Simulation summary

We ran PBE0-D3(BJ)/SMD//B3LYP-D4 with no outer waters on the aqueous conversion of C4H5O6⁻ (singlet, protonated at alcohol O ×2 and carboxyl O) to C4H5O6⁻ (singlet, closed by a hydrogen bond from an acidic OH to another of its oxygens, protonated at alcohol O ×2 and carboxyl O) (ligand, in any protonation state: L-tartrate) (remark: not checked against measurements) and found that its standard Gibbs energy change at 25 °C is -18.5 kJ/mol.

When the aqueous conversion of [W(OH)4(H2O)2] (distorted octahedral, triplet) to [WO(OH)2(H2O)3] (octahedral, singlet) (reaction balanced with liquid water) is calculated with r2SCAN-D4/SMD//B3LYP-D4 with no outer waters (remark: not checked against measurements), the standard Gibbs energy change at 25 °C is 57.8 kJ/mol.

We ran ωB97M-V/SMD//B3LYP-D4 with no outer waters on the reaction [SnCl$_2$(OH)$_2$(H$_2$O)$_2$] (octahedral, singlet) → [SnCl$_2$(OH)$_2$(H$_2$O)] (trigonal bipyramidal, singlet) in water (reaction balanced with liquid water) (remark: not checked against measurements) and found that its standard Gibbs energy change at 25 °C is 9.1 kJ/mol.

We ran PBE0-D3(BJ)/SMD//B3LYP-D4 with no outer waters on the aqueous conversion of [Cu(H2PO2)(H2O)5]⁺ (octahedral, doublet, ligand bound by 1 O) to [Cu(H2PO2)(H2O)4]⁺ (square pyramidal, doublet, ligand bound by 1 O) (balanced by liquid water; ligand, in any protonation state: hypophosphite) (remark: not checked against measurements) and found that its standard Gibbs energy change at 25 °C is 0.1 kJ/mol.

When the aqueous conversion of [SbCl(OH)2] (trigonal pyramidal, singlet) to [SbCl(OH)2(H2O)] (seesaw, singlet) (balanced by liquid water) is calculated with PBE0-D3(BJ)/SMD//B3LYP-D4 with no outer waters (remark: not checked against measurements), the standard Gibbs energy change at 25 °C is 4.5 kJ/mol.

We ran r2SCAN-D4/SMD//B3LYP-D4 with no outer waters on the aqueous conversion of [Ni(C4H4O5)(H2O)5] (octahedral, triplet, ligand bound by 1 carboxyl O, protonated at alcohol O) to [Ni(C4H4O5)(H2O)4] (octahedral, triplet, ligand bound by 1 alcohol OH and 1 carboxyl O, protonated at coordinated alcohol O) (balanced by liquid water; ligand, in any protonation state: L-malate) (remark: not checked against measurements) and found that its standard Gibbs energy change at 25 °C is 10.7 kJ/mol.

We ran PBE0-D3(BJ)/SMD//B3LYP-D4 with no outer waters on the aqueous conversion of [AlF4(H2O)2]⁻ (octahedral, singlet) to [AlF4]⁻ (tetrahedral, singlet) (balanced by liquid water) (remark: not checked against measurements) and found that its standard Gibbs energy change at 25 °C is -43.6 kJ/mol.

When the aqueous conversion of [Ta(C3H6NO3)(OH)4] (octahedral, singlet, ligand bound by 1 alcohol O and 1 carboxyl O, protonated at amine N) to [Ta(C3H5NO3)(OH)3] (octahedral, singlet, ligand bound by 1 alcohol O, 1 amine N and 1 carboxyl O) (balanced by liquid water; ligand, in any protonation state: L-serinate) is calculated with ωB97M-V/SMD//B3LYP-D4 with no outer waters (remark: not checked against measurements), the standard Gibbs energy change at 25 °C is -10.2 kJ/mol.

When the aqueous conversion of [PbF3]⁻ (trigonal pyramidal, singlet) to [PbF3(H2O)2]⁻ (square pyramidal, singlet) (reaction balanced with liquid water) is calculated with ωB97M-V/SMD//B3LYP-D4 with 12 explicit outer waters and a learned potential's vibrations (remark: not checked against measurements; unsure by about 10 kJ/mol), the standard Gibbs energy change at 25 °C is 24.0 kJ/mol.

We ran LC-ωPBE-D3(BJ)/SMD//B3LYP-D4 with no outer waters on the aqueous conversion of [CuBr(H2O)3] (distorted tetrahedral, singlet) to [CuBr(H2O)] (linear, singlet) (reaction balanced with liquid water) (remark: not checked against measurements) and found that its standard Gibbs energy change at 25 °C is -20.7 kJ/mol.

We ran PBE0-D3(BJ)/SMD//B3LYP-D4 with no outer waters on the aqueous conversion of [Ti(SO3)(OH)2(H2O)2] (distorted octahedral, singlet, ligand bound by 2 O) to [Ti(SO3)(OH)2(H2O)] (trigonal bipyramidal, singlet, ligand bound by 2 O) (balanced by liquid water; ligand, in any protonation state: sulfite) (remark: not checked against measurements) and found that its standard Gibbs energy change at 25 °C is 4.7 kJ/mol.

We ran LC-ωPBE-D3(BJ)/SMD//B3LYP-D4 with no outer waters on the aqueous conversion of [Fe(CN)5(H2O)]³⁻ (octahedral, singlet, ligand bound by 5 C) to [Fe(CN)5]³⁻ (trigonal bipyramidal, quintet, ligand bound by 5 C) (balanced by liquid water; ligand, in any protonation state: cyanide) (remark: not checked against measurements; a species may have a lower form) and found that its standard Gibbs energy change at 25 °C is 71.2 kJ/mol.